First-principles data

At the HISS level, Ga$_{5}$Sb$_{2}$AsTe$_{3}$ (space group #25) (on the lattice of Ga5Sb2AsSe3) shows a theoretical band gap E$_{g}$ of 0.76 eV.

According to optB88-vdW, PtPd$_{2}$Tl (space group #123) has a theoretical band gap E$_{g}$ of 0.00 eV.